- IrSn on BAs(110): r2SCAN γ_int 1.15 J m⁻²
- MoIr₃/diamond(111) contact: r2SCAN γ_int 4.12 J m⁻²
- NiSi2 on Si(001), with segregated Mo: r2SCAN γ_int 0.62 J m⁻²
- TaIr₃/BP(001) contact: r2SCAN γ_int 1.91 J m⁻²
- LaZn on BP(001): r2SCAN γ_int -0.66 J m⁻²
- Au5Sn on ZnO(0001): r2SCAN γ_int 0.54 J m⁻²
- ZrB₂/Si(110) contact: r2SCAN γ_int 1.71 J m⁻²
- Ta₂Co/β-Ga₂O₃(001) contact: r2SCAN γ_int -0.39 J m⁻²
- NiSi on AlSb(001): r2SCAN γ_int 1.23 J m⁻²
- LaPd₅/4H-SiC(000-1) contact: r2SCAN γ_int 0.26 J m⁻²
- LaRu₂/Si(001) contact: r2SCAN γ_int -0.97 J m⁻²
- VIr₃/InAlAs₂(001) contact: r2SCAN γ_int 1.54 J m⁻²
- TaV₂/AlN(0001) contact: r2SCAN γ_int 2.28 J m⁻²
- CoSi on ZnO(000-1): r2SCAN γ_int -1.09 J m⁻²
- PdGe/6H-SiC(000-1) contact: r2SCAN γ_int 1.65 J m⁻²
- HfRh₃/3C-SiC(110) contact: r2SCAN γ_int 1.55 J m⁻²
- CoGa on Cd2SeTe(001): r2SCAN γ_int 0.85 J m⁻²
- NiSi on Si(001), with segregated O: r2SCAN γ_int 0.55 J m⁻²
- VB₂/GaAs(001) contact: r2SCAN γ_int 1.98 J m⁻²
- ReO₃/AlGaSb₂(001) contact: r2SCAN γ_int -2.64 J m⁻²
- NiGe/diamond(110) contact: r2SCAN γ_int 3.94 J m⁻²
- ScCo/c-BN(001) contact: r2SCAN γ_int 3.36 J m⁻²
- Ag₃Sn/SiGe(110) contact: r2SCAN γ_int 0.81 J m⁻²
- YCu₂/CdS(000-1) contact: r2SCAN γ_int -1.92 J m⁻²
- Eu/In₂AsP(001) contact: r2SCAN γ_int -4.13 J m⁻²
- V₃Rh/BeTe(001) contact: r2SCAN γ_int 1.35 J m⁻²
- Hf on H-terminated diamond(110): r2SCAN γ_int 1.01 J m⁻²
- TaPd₃/InGaP₂(110) contact: r2SCAN γ_int 0.42 J m⁻²
- Hf₅Ge₃/3C-SiC(110) contact: r2SCAN γ_int 1.85 J m⁻²
- PdSi/ZnS(001) contact: r2SCAN γ_int 0.97 J m⁻²
- LaSn₃/Si(001) contact: r2SCAN γ_int 0.69 J m⁻²
- Sr on ZnO(000-1): r2SCAN γ_int -4.11 J m⁻²